Calculated properties

When trigonal Co2P2Ti (P-3m1, #164) is calculated with hybrid DFT (HSE06) (remark: doubtful: it includes the strain energy of another functional's geometry), the heat of formation is -0.66 eV atom⁻¹. We ran PBEsol+D3 on monoclinic BiLaO2Se (P21/m, #11) and found that its theoretical lowest direct bandgap is 2.481 eV. When K2IrO4 (C2/m) is calculated with SevenNet-0 (machine-learned potential), the heat of formation is -1.19 eV atom⁻¹. We ran DSH on a Te substitutional on Si in orthorhombic ZnSiO3 (zinc metasilicate) (Ibam, #72) (1-in-8 replacement) and found that its theoretical widest band gap in the vicinity of the Fermi level is 7.283 eV and its theoretical electronic gap between occupied and empty levels is 7.283 eV.